{"compound": "diamond-cubic germanium", "system": "substitutional rhodium impurity (RhGe), lowest-energy structure taken separately for each charge", "method": "HSE06", "relaxation volume of the defect with charge +1, electron chemical potential at the VBM [Å3]": -4.1, "Ω_rel for q = +1 with EF at the conduction-band minimum [Å3]": 4.0, "dE_f/dε_∥ ((001) biaxial strain, tension positive, charge state +1, EF = E_VBM) [meV/%]": 24, "rate of change of formation energy with axial tensile strain, stress applied along [110] only, charge +1, electron chemical potential at the valence band maximum [meV/%]": 12}
{"compound": "the aqueous cleavage of the Si-O bond of SiF3-OSi(OH)3 (a cluster model of SiO2) by H3PO4", "system": "4 further explicit waters, etchant at 1 mol/L, associative path", "method": "ωB97M-V/SMD//B3LYP-D4", "remark": "this method missed its lab check", "relative electronic energy of intermediate 3 (adduct, separated reactants as zero) [kJ/mol]": -65.2, "relative electronic energy of the H-transfer transition state TS4 (separated reactants as zero) [kJ/mol]": -46.1, "electronic energy of the fourth intermediate (an adduct) with respect to the isolated reactants [kJ/mol]": -44.5, "electronic energy of the exit-channel complex relative to the separated-reactant asymptote [kJ/mol]": -59.7}
{"compound": "transition state in the aqueous cleavage of the Ge-H bond of GeH3-H by HF2⁻ with NH4⁺", "system": "3 further explicit waters, etchant at 1 mol/L, its parts already together, direct path with no adduct; at this point: Ge-F forms, Ge-H breaks and H transfer", "method": "ωB97M-V/SMD//B3LYP-D4", "Ge-H Wiberg bond order (bond to the leaving group)": 0.36, "IAO partial charge of the central Ge [e]": 0.70, "q_IAO(leaving H) [e]": -0.23, "Wiberg index of the developing Ge···F bond": 0.36}
{"compound": "trinickel aluminide", "space_group": "Pm-3m, #221", "system": "one I atom captured by the Ni monovacancy, I coordinated by 11 Ni and 1 Al, one Al displaced from its site onto the Ni sublattice, vacancy formation energy included, I from HI with H2 as by-product, removed Ni referenced to elemental Ni", "method": "RPBE on rescaled r2SCAN geometries", "remark": "not checked against measurements; run without spin, though r2SCAN would give the crystal moments", "dissolution energy neglecting zero-point vibrations [eV]": 3.11, "impurity solution energy after r2SCAN zero-point correction [eV]": 3.13}
{"compound": "gas-phase silylation reaction Ti(N(CH3)2)4 + SiH2Cl2 → Ti(N(CH3)2)3(SiHCl2) + HN(CH3)2", "method": "transition-state theory with Eckart tunneling on PBE0-D3(BJ)//ωB97X-D3(BJ)", "remark": "not checked against measurements; part of the path wasn't followed, so the barrier may be higher", "log₁₀[k∞(100 °C)/(cm³ molec⁻¹ s⁻¹)]": -25.2, "log₁₀[k∞(200 °C)/(cm³ molec⁻¹ s⁻¹)]": -23.2, "log₁₀[k∞(300 °C)/(cm³ molec⁻¹ s⁻¹)]": -21.8, "log₁₀[k∞(400 °C)/(cm³ molec⁻¹ s⁻¹)]": -20.9}
{"compound": "Si(100)-(2×1), with one OH and one H on each dimer, and every OH on the same side of the row", "system": "band of the rock of CH3 bonded to C (mixed with the skeletal bend at N bonded to two C and Hf; skeletal bend at Hf bonded to three N and O; the 3rd highest in wavenumber of 3 such; one mode per cell) at the reacting site after the step O-H* + Hf(NEtMe)4 → O-Hf(NEtMe)3* + HNEtMe, 1.2 nm² cell", "method": "r2SCAN+rVV10", "remark": "not checked against measurements; the product may have lower forms", "infrared intensity per cell for polarization perpendicular to the surface [km/mol]": 0.7}
{"compound": "SiH3* → SiH2* + H* on Pt(111)", "method": "r2SCAN+rVV10//rev-vdW-DF2", "remark": "the same calculation in rev-vdW-DF2 missed its lab check; the saddle is mainly another motion than the bond's breaking", "activation energy (Ea) relative to the adsorbed reactant state [eV]": 0.00}
{"compound": "4H-SiC", "space_group": "P63mc", "system": "Al on Si's site next to B on C's site, in its lowest form at each charge", "method": "HSE06", "remark": "not checked against measurements", "minimum principal component of the elastic dipole tensor, charge state -1, Fermi level at the valence band maximum (positive for expansion) [eV]": 5.6, "intermediate principal double-force moment of the defect (elastic dipole, positive = expansive), charge -1, Fermi level at the top of the valence band [eV]": 13.2, "P1 in the -1 charge state for EF = Ev (elastic dipole principal values ordered P1 ≥ P2 ≥ P3, positive for dilatation of the crystal) [eV]": 17.5}
{"compound": "GaF3(01-12) with one added GaF3 unit", "system": "reaction Ga(C2H5)* + F* + C2H6(g) → Ga(C2H5)2* + HF(g) at the added Ga atom (originally bonded to 6 F), lateral cell area of 2.01 nm²", "method": "r2SCAN+rVV10", "remark": "not checked against measurements", "ΔE_rxn for the ligand-uptake step [eV]": 1.38}
{"compound": "CH3* ⟶ CH2* + H* on a 15.8 nm⁻² Si-precovered, Si-terminated PtSi(011) surface (b < a < c)", "system": "simulation cell of 1.58 nm² in the surface plane", "method": "harmonic transition-state theory on RPBE//rev-vdW-DF2", "remark": "the surface itself rearranges; the layer rearranges into a lower form than its reference; an adsorbed state may be short-lived; the barrier may be too high, as the path starts above the reactants' lowest state; the search may have missed a lower arrangement of the layer", "log₁₀(k_−1/s⁻¹), reverse step, per site with θ = 1 for each reacting adsorbate, T = 300 °C": -2.7}
{"compound": "loss of one H atom from adsorbed (CH3)2NNH2 to the Mo(110) surface, leaving CH3N(CH2)NH2* and H*, at a fluorine precoverage of 10.7 atoms per nm²", "system": "simulation cell of 1.12 nm² in the surface plane", "method": "harmonic transition-state theory on rev-vdW-DF2", "remark": "this method missed its lab check on clean surfaces' barriers; the layer has a lower arrangement that the search missed; the barrier may be too high, as the path starts above the reactants' lowest state; the layer rearranges into a higher form than its reference, and a lower one may exist; any barrier to entering the layer is left out; may be too fast, as any rise to the separated fragments isn't counted", "log10 of the reactive sticking probability at 300 °C, assuming no blocking by the layer": 0.0}
{"compound": "α-cristobalite SiO2(101) with 4.9 single silanols per nm²", "system": "band of the Si-O stretch of OH bonded to Si (mixed with the motion of the slab's own bonds; bend of OH bonded to Si; the higher in wavenumber of 2 such; 8 modes per cell) at the reacting site before the step O-MoOCl3* + H → O-MoOCl2* + HCl (earlier: MoOCl4 binds at O-H and loses Cl as HCl), 1.6 nm² cell", "method": "PBEsol", "mean internuclear distance r of the bonds taking part in the stretch [Å]": 1.634}